{"formula": "TlNdSe2", "sg": "R-3m", "xc": "r2SCAN+rVV10", "second-order elastic constant C11 [GPa]": 77.7, "second-order elastic constant C12 [GPa]": 22.6, "second-order elastic constant C13 [GPa]": 29.7, "second-order elastic constant C33 [GPa]": 68.1, "second-order elastic constant C44 [GPa]": 29.1, "second-order elastic constant C14 [GPa]": 12.0}
{"formula": "Sr2BiSbS5", "sg": "Cmc21", "xc": "r2SCAN shifted to the HSE06 gap+SOC", "calculated optical absorption onset relative to Eg [eV]": 0.81, "direct absorption edge (α = 10 μm⁻¹) [eV]": 1.51, "direct optical absorption coefficient α at λ = 589 nm [per μm]": 14, "ideal PCE at 0.5 μm absorber thickness (direct transitions only) [%]": 2.2}
{"formula": "CdBa2P2", "sg": "Cmc21, no. 36", "xc": "r2SCAN+rVV10", "second-order elastic constant C11 [GPa]": 90.0, "second-order elastic constant C12 [GPa]": 26.1, "second-order elastic constant C13 [GPa]": 28.7, "second-order elastic constant C22 [GPa]": 66.2, "second-order elastic constant C23 [GPa]": 32.4, "second-order elastic constant C33 [GPa]": 62.4}
{"formula": "Mo2Ba2F11", "sg": "P32, no. 145", "xc": "r2SCAN+U", "net magnetization [T]": 0.24}
{"formula": "K3Li2TlF9", "sg": "P-3m1", "xc": "r²SCAN", "formation energy from the elements [eV/atom]": -2.58}
{"formula": "AcIn2RbBr6", "sg": "R3, no. 146", "xc": "r2SCAN+rVV10 shifted to the HSE06 gap", "ordinary refractive index at 589 nm": 2.04, "n (E ∥ c, λ = 589 nm)": 2.01}
{"formula": "Zr4NS", "sg": "I41md, no. 109", "xc": "r²SCAN", "formation energy from the elements [eV/atom]": -1.22}
{"formula": "PuAgTlCl5", "sg": "C2/c, no. 15", "xc": "HSE", "calculated band-gap energy [eV]": 3.49}
{"formula": "TlAu2Fr2", "sg": "C2/c, no. 15", "xc": "r²SCAN", "formation energy from the elements [eV/atom]": -0.23}
{"formula": "Au2Pd3Sc", "sg": "Cmmm, no. 65", "xc": "r²SCAN", "K0 [GPa]": 159}
{"formula": "Ag3Sb4F24", "sg": "I-43d, no. 220", "xc": "r²SCAN", "crystal density [g/cm³]": 4.47}
{"formula": "Cs2NaHoI6", "sg": "I4/m", "xc": "r2SCAN+rVV10", "shortest Ho–I distance [Å]": 2.98, "shortest Na–I distance [Å]": 3.08, "shortest Cs–I distance [Å]": 3.89}